Simulation summary

With DFT-r2SCAN, we obtain for RuSiTi (Pnma) (-1.5% biaxial strain in the (001) plane) a density of states within about 0.4 eV of the Fermi level of 0.457 states/eV per atom, an energy relative to the unstrained cell of 3.036 meV/atom and a mean in-plane stress, positive in tension of -2.302 GPa.